| Formula | Space group | System | Theory | Remark | Result | measured |
|---|---|---|---|---|---|---|
| indium monophosphide | - | - | r2SCAN | - | electron effective mass 0.07 electron masses | electron mass 0.08 m_e (cubic) |
| CdTe | I4/mmm | - | SCAN | doubtful: it includes the strain energy of another functional's geometry | energy relative to the rocksalt structure 2.55 meV/atom | - |
| KBi2 | Fd-3m | - | MACE-MPA-0 (machine-learned potential) | - | volume 36.8 Å³ per atom | - |
| B3N4Sc | P-6m2 | - | r²SCAN+rVV10 | - | density of states within about 0.2 eV of the Fermi level 0.125 states/eV per atom | - |
| Co6Ge3Si3Ti | P3m1 | -1% biaxial strain parallel to (0001) | CHGNet 0.3.0 (machine-learned potential) | - | volume 12.3 Å³ per atom | - |
| SnSe | - | sheet | PBEsol | - | electron affinity 3.50 eV | - |
| Ge4SSeTe2 | - | ultrathin sheet | PBE | - | theoretical band gap 0.77 eV | - |
| nickel monoaluminide | R-3m | - | LDA | - | density of states within about 0.2 eV of the Fermi level 0.366 states/eV per atom; mean Fermi velocity 6.669 10⁵ m/s | - |
| GaInSe2 | R3m | - | LAK | - | electron effective mass 0.15 electron masses | - |
| Y2TaAsO8 | Cm | -3% biaxial strain in the (100) plane | PET-OMAD-S (machine-learned potential) | - | energy relative to the unstrained cell 21.05 meV/atom; mean in-plane stress, positive in tension -9.409 GPa | - |
| copper diphosphide | P21/c | uniaxial strain ε = +2.4% along [010] | HSE06+D3(BJ) | - | theoretical smallest direct gap 1.488 eV | - |
| Ni2PdPtSi4 | Pm | -1.2% biaxial strain parallel to (100) | PET-OMat-S (machine-learned potential) | - | volume 13.5 Å³ per atom | - |
| SnGe7S2Se6 | Pm | -1.6% biaxial strain in the (001) plane | PBE0@PBE | - | theoretical band gap 1.27 eV | - |
| HfTaN2 | Amm2 | +3% uniaxial strain along [001] | PBEsol | - | volume 11.1 Å³ per atom | - |
| SrZnHf2O6 | P4/mmm | - | PBEsol | - | formation energy -2.77 eV per atom | - |
| LuS | F-43m | - | PBE+D3 | - | density of states within about 0.2 eV of the Fermi level 0.473 states/eV per atom; mean Fermi velocity 6.150 10⁵ m/s; energy relative to the rocksalt structure 418.6 meV/atom | - |
| Al3As2P | P3m1 | - | HSE06+D3(BJ) | - | theoretical smallest direct gap 2.863 eV | - |
| GaInO3 | P63/mmc | - | HSE06+D3(BJ) | - | theoretical smallest direct gap 3.127 eV | GaInO3 (β-Ga2O3 type, C2/m): band gap 3.3 eV (approximate) |
| Al2AsP | R3m | -0.5% biaxial strain parallel to (0001) | PBEsol | without LO-TO splitting | highest zone-center phonon 418 cm⁻¹ | - |
| AsBi4BrO4 | C2/m | - | HSE06@PBE | - | theoretical smallest direct gap 0.820 eV | - |
| WMoS2Te2 | Cm | +0.75% biaxial strain in the (100) plane | LDA | - | theoretical band gap 0.80 eV | - |
| Au3PdSn | P3m1 | - | optB88-vdW | - | density of states within about 0.2 eV of the Fermi level 0.421 states/eV per atom | - |
| MoSi4W | C2/m | uniaxial strain ε = +2% along [100] | PBEsol | - | lattice constant a 8.627 Å; lattice constant b 3.188 Å; lattice constant c 6.405 Å; density 8.014 g/cm³; mean distance to the nearest neighbour 2.602 Å; shortest distance from W to its first shell of neighbours 2.603 Å | - |
| VS2 | Pnnm | - | r2SCAN | doubtful: it includes the strain energy of another functional's geometry | formation energy -0.96 eV per atom | - |